crystal; space group; system; theory; result; experimental value
monoclinic Cr3Se4; -; uniaxial ε_[010] = +2%, ε⊥ = 0; DFT (LDA); "electronic density of states near the Fermi level (within about 0.2 eV) 0.410 states/eV per atom; spin polarisation near the Fermi level 27.34 %; maximum site-projected spin moment 3.446 μB; strain energy per atom 2.671 meV/atom; uniaxial stress (tension positive) 2.414 GPa"; unstrained Cr3Se4 (C2/m): ordered moment 4 μB (for Cr, 4.2 K, Cr I site)
MoReS2Se2; P-6m2; -; r2SCAN+D3(BJ); electronic density of states near the Fermi level (within about 0.2 eV) 0.475 states/eV per atom; -
L11 CuNi; -; -; DFT-PBEsol; "electronic density of states near the Fermi level (within about 0.2 eV) 0.871 states/eV per atom; average Fermi velocity 3.460 10⁵ m/s"; -
WZrK2O6; P4/mmm, no. 123; -; DFT-r2SCAN; electronic density of states near the Fermi level (within about 0.2 eV) 0.088 states/eV per atom; -